{"compound": "amorphous SiO2 with 4.1 OH/nm²", "system": "reaction O-H* + O-GaEt2* → (O)2GaEt* + C2H6 (later ligand exchange; following O-H* + GaEt3 → O-GaEt2* + C2H6; the grafted Ga is bonded to one O and one OH of the surface), 1.45 nm² simulation cell", "method": "transition-state theory on ωB97M-V//r2SCAN+rVV10", "remark": "r2SCAN+rVV10 missed its lab check on barriers; one patch of a glass that a learned potential made", "common logarithm of the reaction rate constant over the barrier (s⁻¹) at T = 100 °C": -2.7, "common logarithm of the reaction rate constant over the barrier (s⁻¹) at T = 200 °C": 0.5, "common logarithm of the reaction rate constant over the barrier (s⁻¹) at T = 300 °C": 2.6, "common logarithm of the reaction rate constant over the barrier (s⁻¹) at T = 400 °C": 4.1}